* WSn3S8 (R-3m, no. 166), neutral S_i center, 24-atom host supercell, chemical potentials taken from the elemental phases: PBE formation energy 0.60 eV
* CoNiAl2 (P4/mmm, no. 123), (110) facet, thickness t = 10.2 Å: PBE work function 4.78 eV